Computed values

With WC, we obtain for Br2CsF12Rb in R-3m, rhombohedral (remark: doubtful: it includes the strain energy of another functional's geometry) a ΔH_mix relative to CsBrF6 (R-3m) and RbBrF6 (R-3m) of 0.575 meV atom⁻¹.